Formula, Case, Theory, Summed spin population Σρ(Hf) [electrons], Summed spin population Σρ(O) [electrons], Summed spin population Σρ(W) [electrons]
monoclinic hafnium oxide, "tungsten interstitial (W(i)), q = +1, S = 1/2, approximately C1 symmetry", DD-PBE0 on HSE06 geometries, 0.07, 0.24, 0.69